Calculated properties

Within PBEsol, a neutral S vacancy (2-fold site) in ThP2S6 (space group P42/m) (36-atom cell, from the pure elements) is found to have a ΔEf of 1.1 eV. Within MS1, the (100) surface of GaAlSb2 (space group Pmn21) (17.3 Å film) is found to have a valence band maximum below the vacuum level of 4.8 eV. Within PBEsol, a Br-for-Te substitution (site 3 of 3) in Au₂GaTe₃ (space group Cc, #9) (sublattice concentration 1/18) is found to have a density of electronic states g(E) within roughly 0.4 eV on either side of the Fermi level of 0.352 states/eV per atom. The (100) surface of Co2PtNi3Al6 (space group P2/m) (18.3 Å film) was studied in AM05, where its density of electronic states g(E) within roughly 0.2 eV on either side of the Fermi level equals 0.554 states/eV per atom, its spin polarisation in the vicinity of the Fermi level equals -1.75 % and its maximum spin magnetic moment on a single atom equals 0.306 μB. Within r2SCAN, Ba₅SrS₅O (space group Cm, #8) (remark: doubtful) is found to have a me* of 0.49 mₑ. A neutral Mg-on-In antisite defect in Mg₃ZnIn₂ (space group P4/mmm, #123) (24-atom cell, μi = μi(pure element)) was studied in r2SCAN+D3(BJ) (remark: doubtful: it includes the strain energy of another functional's geometry), where its ΔEf equals 0.1 eV. Ca₃Ag₂(100) surface (space group P4/mbm, #127) (slab thickness = 12.0 Å) was studied in r2SCAN+SOC, where its WF equals 2.9 eV. A freestanding sheet of In₂Te₃ (space group C2/m, #12) (thickness of 2 layers) was studied in HISS, where its valence band maximum below the vacuum level equals 5.5 eV. A Sb-for-S substitution (site 1 of 7) in Ta₂Sn₂S₇Se (space group P3m1, #156) (sublattice concentration 1/28) was studied in optB88-vdW (remark: doubtful: it includes the strain energy of another functional's geometry), where its substitutional energy equals 2.0 eV. TiWN(110) surface (space group I4₁md, #109) (slab thickness = 7.4 Å) was studied in r2SCAN, where its γ_surf equals 3.1 J/m2. TiPd₇Cu₄ (space group P3̄m1, #164) was studied in HSE06 (remark: doubtful: it includes the strain energy of another functional's geometry), where its enthalpy of formation equals -0.3 eV per atom. CaPd₂Au₄ (space group I4/mmm, #139) was studied in r2SCAN, where its a-axis lattice constant equals 6.926 Å and its c-axis lattice parameter equals 5.405 Å. Within rMS-RPBEl, CaPdAgSi₂(100) surface (space group I4̄m2, #119) (slab thickness = 8.4 Å) is found to have a WF of 3.8 eV. Within MEAM (force field), V7Co (space group I4/mmm) is found to have a Hill-averaged shear modulus GH of 54.03 GPa, an aggregate Young's modulus Y (VRH) of 145.6 GPa, a C11 of 226.2 GPa, a C12 of 128.0 GPa, a C13 of 122.2 GPa and a C33 of 233.4 GPa. Within r2SCAN, C substituting for N (next to 3 Ga and 3 In) in ScInGaN3 (space group P-3m1) (1 in 24) is found to have an a-axis lattice constant of 3.173 Å, a c-axis lattice parameter of 15.39 Å, a mean dopant–neighbour distance over the 6 closest atoms of 2.253 Å and a relative change in mean atomic volume of 0.522 %. MgZn₃In₄As₄Se₄ (space group R3m, #160) was studied in HSE06, where its energy relative to the composition-weighted average of ZnInAsSe and MgInAsSe in their R3m forms equals 2.256 meV/atom. Within r2SCAN+rVV10, a neutral Y vacancy defect in YFePd₆ (space group P4/mmm, #123) (32-atom cell, μi = μi(pure element)) is found to have a ΔEf of 5.2 eV. A Ga-for-Al substitution in HfTiAl₄ (space group F4̄3m, #216) (sublattice concentration 1/32) was studied in r2SCAN, where its a-axis lattice constant equals 7.338 Å, its mean dopant–neighbour distance over the 6 closest atoms equals 2.590 Å and its relative change in mean atomic volume equals -0.168 %. A (001) film of Ni4Au2Si7 (about 8 Å thick, with Pt for the outermost Ni) was studied in r2SCAN, where its WF equals 5.1 eV. Within PBEsol, GaAl₄N₂As₃(112̄0) surface (space group R3m, #160) (slab thickness = 5.5 Å) (remark: doubtful: the cells may differ in a second way, such as a distortion that only some of them made, so their differences needn't come from the stated change) is found to have a γ_surf of 0.6 J/m2. Within HSE06, Ta₂TiC₂Si (space group I4mm, #107) is found to have a density of electronic states g(E) within roughly 0.4 eV on either side of the Fermi level of 0.205 states/eV per atom. Within PBEsol, MgZr(110) surface (space group P4/nmm, #129) (slab thickness = 10.8 Å) is found to have a γ_surf of 1.4 J/m2. Within PBEsol, a Pd-for-As substitution in enargite (Cu₃AsS₄) (sublattice concentration 1/4) is found to have a substitutional energy of 0.4 eV. A Fe-for-Co substitution in Mg₂Co₃Ga (space group R3̄m, #166) (sublattice concentration 1/12) was studied in HSE06, where its density of electronic states g(E) within roughly 0.4 eV on either side of the Fermi level equals 0.300 states/eV per atom, its spin polarisation in the vicinity of the Fermi level equals -8.63 %, its total magnetization of the cell equals 21.23 μB and its maximum spin magnetic moment on a single atom equals 2.854 μB.